Simulation summary

Sc3Pt7Si4 in C2/m | r2SCAN | volume: 15.9 Å³/atom
Sr2V5O9 in P4/mmm | r2SCAN | volume: 10.8 Å³/atom
HfAu9 in C2/m | r2SCAN | net magnetic moment: 0.00 μB/atom
MoGa2(151) slab in Cmcm | r2SCAN | work function: 4.48 eV
Co3O2F4 in P21/c | r2SCAN+rVV10 | density: 5.02 g/cm³ | energy above competing phases: 20 meV/atom | cohesive energy: 4.58 eV/atom
MgZr(SO4)3 in R-3 | HSE06 | computed least direct gap: 6.09 eV
ThGe2(041) slab in Cmmm | r2SCAN | work function: 3.62 eV
LiMgGaF6 in P42nm | r2SCAN+rVV10 | depth of the self-trapped hole's level: 3.92 eV | hole self-trapping energy: 1.564 eV